{"compound": "tetragonal YPd3Ga4", "space_group": "No. 123", "method": "r²SCAN+SOC", "formation energy from the elements [eV per atom]": -0.64}
{"compound": "monoclinic Cs4RhO4", "space_group": "No. 12", "system": "(010)-oriented surface, 6.6-Å-thick slab", "method": "DFT (PBEsol)", "largest on-site spin moment [μ_B]": 1.317}
{"compound": "TaMoSi", "space_group": "Ima2", "system": "(010) surface, 6.0 Å film", "method": "r²SCAN+SOC", "remark": "doubtful: it includes the strain energy of another functional's geometry", "γ_surf [J/m²]": 3.11}
{"compound": "Hf2WTiC4", "space_group": "R3m", "method": "OFR2", "electronic DOS in a window of about ±0.2 eV centered on the Fermi energy [states/eV per atom]": 0.238}
{"compound": "HgGeSe", "space_group": "P3m1", "system": "(11-20) surface, 5.9 Å film", "method": "MS0", "calculated E_g (direct) [eV]": 0.622}
{"compound": "tetragonal Ta5Mo4Ni", "space_group": "No. 123", "system": "(110)-oriented surface, 6.8-Å-thick slab", "method": "DFT (PBEsol)", "E_vac − E_F [eV]": 4.81}
{"compound": "cubic SrRhAs", "space_group": "No. 198", "method": "DFT (PBEsol)", "lowest Γ-point phonon frequency excluding acoustic modes (imaginary reported as negative) [cm⁻¹]": 54.72}
{"compound": "tetragonal BaAg2BiAs", "space_group": "No. 129", "system": "(100)-oriented surface, 9.4-Å-thick slab", "method": "HSEsol", "electronic DOS in a window of about ±0.2 eV centered on the Fermi energy [states/eV per atom]": 0.265}
{"compound": "orthorhombic Sr3Hf2O7", "space_group": "No. 68", "system": "sulfur substitutional on oxygen (site 2 of 3), 1 in every 14 substituted", "method": "r²SCAN+D3(BJ)", "substitution energy [eV]": 2.18}
{"compound": "orthorhombic CoNi", "space_group": "No. 62", "system": "(100)-oriented surface, 8.5-Å-thick slab", "method": "DFT (PBEsol)", "electronic DOS in a window of about ±0.2 eV centered on the Fermi energy [states/eV per atom]": 1.217, "spin polarization near the Fermi level [%]": -72.95, "largest on-site spin moment [μ_B]": 1.889}
{"compound": "monoclinic FeCo4Ni8", "space_group": "No. 12", "system": "(100)-oriented surface, 11.6-Å-thick slab", "method": "hybrid DFT (HSE06)", "remark": "doubtful: the cells may be in different spin or electronic states, so their differences needn't come from the stated change", "electronic DOS in a window of about ±0.2 eV centered on the Fermi energy [states/eV per atom]": 0.233, "spin polarization near the Fermi level [%]": -19.34, "largest on-site spin moment [μ_B]": 3.309}
{"compound": "PtSe", "space_group": "P42/m", "method": "DFT (PBEsol)", "calculated HOMO-LUMO gap [eV]": 0.076}
{"compound": "monoclinic La3Ni4Si2", "space_group": "No. 12", "system": "(010)-oriented surface, 4.0-Å-thick slab", "method": "r²SCAN+rVV10", "electronic DOS in a window of about ±0.2 eV centered on the Fermi energy [states/eV per atom]": 0.693}
{"compound": "monoclinic MnSn2O2Cl2", "space_group": "No. 12", "system": "2D form, 1L", "method": "r²SCAN+rVV10", "remark": "not the ground state", "CBM depth below vacuum [eV]": 3.37}
{"compound": "orthorhombic InGaAl2Sb4", "space_group": "No. 38", "method": "DFT (r2SCAN)", "unit-cell edge length a [Å]": 4.427, "b-axis length [Å]": 8.865, "c [Å]": 24.96}
{"compound": "hexagonal ZrTiCSe", "space_group": "No. 187", "system": "neutral zirconium self-interstitial, 32-atom host supercell", "method": "DFT (PBEsol)", "electronic DOS in a window of about ±0.4 eV centered on the Fermi energy [states/eV per atom]": 0.419}